r2SCAN+rVV10 predicts that a (0001)-oriented surface of MgZn2-type BaMg2 has a vacuum work function of 2.33 eV.

r2SCAN, against HSE06's band edges predicts that Na in an interstitial position (Na(i)) in MgZn2S3 (#36) has a donor level below the CBM of 0.25 eV and an ionisation energy of the defect's deepest level with respect to the closer band edge of 0.25 eV.

r2SCAN gives Ti4GaC3 MAX phase a {0001} Wulff area fraction of 24 %.

r2SCAN+rVV10 predicts that a (111)-oriented surface of Cs2NaAsBr6 (#225) (remark: about 1.0 eV more on a face of like energy) has a depth of the conduction band minimum below the vacuum level in semilocal DFT of 2.63 eV and a semilocal ionisation potential IP = E_vac − EV of 5.35 eV.

r2SCAN+rVV10 predicts that MgHgZn2Se4 (#121) has a ΔHf of -0.82 eV per atom.

HSE06 with spin-orbit coupling gives CdIn2SnAs4 (#121) a HSE06+SOC band gap of 0.41 eV, a HSE06 valence-band split-off gap Δso of 0.382 eV, a valence-band-edge spin splitting calculated with HSE06 of 0.000 meV, a linear-in-k spin-splitting parameter of the valence band edge from HSE06 of 0.11 eV Å, a HSE06 Rashba fraction of the VBM spin texture of 0.00 % and a HSE06 share of the spin texture along one axis near the VBM of 52 %.

G0W0@r2SCAN (with r2SCAN's spin-orbit coupling added) gives cubic double perovskite strontium aluminum tantalate a smallest direct bandgap in single-shot GW (G₀W₀) with spin–orbit effects of 5.86 eV and a calculated energy of the minimum direct gap above Eg in G₀W₀ with SO coupling of 0.00 eV.

HSEsol gives AcIn3Al8Sb12 (P1) a calculated band-gap energy of 0.96 eV.

rev-vdW-DF2 predicts that Sr2IrZn (#160) has an energy barrier for interlayer sliding of 1.00 meV/Å^2 and a barrier height for layer gliding (at the higher-barrier gap where there are two) of 1.00 meV/Å^2.

a hydrogen-like model (on r2SCAN+rVV10's band mass) predicts that Zr substituting for Cu (ZrCu) in Cu2CdGeTe3Se (#8) (remark: a hydrogen-like estimate) has a donor level below the CBM of 0.02 eV.

r2SCAN+rVV10 gives a (11-1)-oriented surface of Pb8Sn7WTe16 (#8) a surface energy γ of 0.42 J m-2.

r2SCAN+U predicts that a neutral Cr monovacancy (VCr) in Li4Fe3Cr3Nb2O16 (#8) has a change in total supercell magnetisation on introducing a vacancy of -6 μB.